SevenNet-l3i5 (machine-learned potential) predicts that orthorhombic BiSb3Te6 (Imm2) has a volume of 33.1 Å^3/atom. DFT-PBEsol predicts that monoclinic ordered In0.25Al0.75Sb (Cm) has a volume of 30.5 Å^3/atom. DFT-HSE06 predicts that tetragonal AuInTe2 (I-42m) has a volume of 35.5 Å^3/atom. r²SCAN+rVV10 predicts that TaSnS4 (P21/m) has a volume of 21.4 Å^3/atom.